With DFT (r2SCAN), we obtain for Co substituting for Si at the Σ3 (112)[1-10] symmetric tilt grain boundary in fluorite CoSi2 (boundary loaded with 0.96 solute atoms per nm²) (remark: not checked against measurements) a most-stable-site segregation energy, bulk CoSi$_{2}$ same-site reference, negative when bound of -0.79 eV.